Simulation summary

CsDyMnCl6 (space group P312) / r2SCAN+U+rVV10 / number of electrons in occupied 5p states per Cs atom 6.0 / barycentre of the filled part of the Cs 5p band referenced to the valence band edge Ev -6.51 eV / number of electrons in occupied 5d states per Dy atom 1.7 / number of electrons in occupied 3d states per Mn atom 5.2 / barycentre of the filled part of the Mn 3d band referenced to the valence band edge Ev -2.53 eV / number of electrons in occupied 3p states per Cl atom 5.6
Y5Co2Ir (space group I4/mcm, #140) / r²SCAN / number of electrons in occupied 4d states per Y atom 2.1 / barycentre of the filled part of the Y 4d band referenced to the Fermi energy -1.82 eV / number of electrons in occupied 3d states per Co atom 7.9 / barycentre of the filled part of the Co 3d band referenced to the Fermi energy -1.84 eV / number of electrons in occupied 5d states per Ir atom 8.1 / barycentre of the filled part of the Ir 5d band referenced to the Fermi energy -2.54 eV
CaMnAl11 (space group C2/m) / r²SCAN / number of electrons in occupied 3d states per Mn atom 6.0 / barycentre of the filled part of the Mn 3d band referenced to the Fermi energy -2.45 eV / number of electrons in occupied 3p states per Al atom 2.2 / barycentre of the filled part of the Al 3p band referenced to the Fermi energy -4.17 eV
HoCd2 (space group P6/mmm, #191) / r²SCAN / number of electrons in occupied 5d states per Ho atom 2.6 / barycentre of the filled part of the Ho 5d band referenced to the Fermi energy -1.77 eV / number of electrons in occupied 4d states per Cd atom 9.9 / barycentre of the filled part of the Cd 4d band referenced to the Fermi energy -9.07 eV
CaB6 (space group Pm-3m) / r²SCAN / number of electrons in occupied 2p states per B atom 2.6 / barycentre of the filled part of the B 2p band referenced to the Fermi energy -4.62 eV
C8H6FKO3 (space group P2_1/c, #14) / r2SCAN+rVV10 / number of electrons in occupied 2p states per O atom 4.6 / barycentre of the filled part of the O 2p band referenced to the valence band edge Ev -3.28 eV / number of electrons in occupied 2p states per F atom 5.2 / barycentre of the filled part of the F 2p band referenced to the valence band edge Ev -5.77 eV
Zr5VSb2 (space group I4/mcm, #140) / r²SCAN / number of electrons in occupied 4d states per Zr atom 3.2 / barycentre of the filled part of the Zr 4d band referenced to the Fermi energy -1.60 eV / number of electrons in occupied 3d states per V atom 3.8 / barycentre of the filled part of the V 3d band referenced to the Fermi energy -1.28 eV / number of electrons in occupied 5s states per Sb atom 1.5 / barycentre of the filled part of the Sb 5s band referenced to the Fermi energy -10.17 eV
PdTeSe3 (space group P-1, #2) / r2SCAN+rVV10 / number of electrons in occupied 4d states per Pd atom 8.9 / barycentre of the filled part of the Pd 4d band referenced to the valence band edge Ev -3.56 eV / number of electrons in occupied 5s states per Te atom 1.9 / barycentre of the filled part of the Te 5s band referenced to the valence band edge Ev -10.99 eV / number of electrons in occupied 5p states per Te atom 3.8 / barycentre of the filled part of the Te 5p band referenced to the valence band edge Ev -2.75 eV
PtAgZn4 (space group C2/m, #12) / r²SCAN / number of electrons in occupied 5d states per Pt atom 9.3 / barycentre of the filled part of the Pt 5d band referenced to the Fermi energy -3.66 eV / number of electrons in occupied 4d states per Ag atom 9.9 / barycentre of the filled part of the Ag 4d band referenced to the Fermi energy -5.60 eV / number of electrons in occupied 3d states per Zn atom 10 / barycentre of the filled part of the Zn 3d band referenced to the Fermi energy -7.84 eV
Rb3LaY2Te6 (space group C2/m) / r2SCAN+rVV10 / number of electrons in occupied 4p states per Rb atom 6.0 / barycentre of the filled part of the Rb 4p band referenced to the valence band edge Ev -11.01 eV / number of electrons in occupied 5d states per La atom 1.8 / number of electrons in occupied 4f states per La atom 0.2 / barycentre of the filled part of the La 4f band referenced to the valence band edge Ev -0.88 eV / number of electrons in occupied 4d states per Y atom 1.8
Fr2CeAg2Te4 (space group C2/m, #12) / r2SCAN+rVV10 / number of electrons in occupied 4d states per Ag atom 9.9 / barycentre of the filled part of the Ag 4d band referenced to the valence band edge Ev -3.98 eV / number of electrons in occupied 5d states per Ce atom 2.2 / number of electrons in occupied 4f states per Ce atom 1.1 / barycentre of the filled part of the Ce 4f band referenced to the valence band edge Ev -0.89 eV / number of electrons in occupied 5s states per Te atom 1.8
Li2PaTiSe4 (space group P2/m, #10) / r²SCAN / number of electrons in occupied 6d states per Pa atom 2.7 / number of electrons in occupied 5f states per Pa atom 1.8 / barycentre of the filled part of the Pa 5f band referenced to the Fermi energy -1.54 eV / number of electrons in occupied 3d states per Ti atom 2.7 / barycentre of the filled part of the Ti 3d band referenced to the Fermi energy -1.94 eV / number of electrons in occupied 4p states per Se atom 4.7